Simulation summary

Within DFT-PBEsol, 3R delafossite YCuO₂ is found to have a static dielectric constant of 11.

Within r2SCAN+rVV10, ZrWSe2Te2 (P2/m) is found to have a volume of 25 Å³/atom.

1T-HfS₂ was studied in rVV10, where its volume equals 23 Å³/atom.

Within BLYP, BP (P4₂/mnm, #136) is found to have a lowest optical phonon at the zone centre (negative if imaginary) of 116.6 cm⁻¹.